{"compound": "amorphous HfO₂ with 6.7 OH/nm²", "system": "SiCl4 adsorbed, 1.19 nm² periodic slab model", "method": "transition-state theory on optB88-vdW//r²SCAN+rVV10", "remark": "not checked against measurements; one patch of a glass that a learned potential made", "Arrhenius activation energy for molecular desorption (250 °C) [eV]": 1.19, "base-10 logarithm of the rate constant for desorption of the intact molecule in s⁻¹ at 150 °C": 4.1, "base-10 logarithm of the rate constant for desorption of the intact molecule in s⁻¹ at 250 °C": 6.8, "base-10 logarithm of the rate constant for desorption of the intact molecule in s⁻¹ at 350 °C": 8.6, "base-10 logarithm of the rate constant for desorption of the intact molecule in s⁻¹ at 450 °C": 9.9}